compound, case, method, remark, "energy change from the bare film (per NH3 taken up, negative if favorable) [eV]"
free-standing (110) slab of tetragonal (P42/nmc) HfO2 with 6 cation layers, "indices for (a, b, c) = (3.6, 3.6, 5.2) Å, 2 NH3(ads) per 26 Å² on each side", one-shot HSE06 on r2SCAN+rVV10 orbitals and geometries, not checked against measurements; it may have no barrier to the lower form; the bare film was held to its symmetry; only metastable, -0.646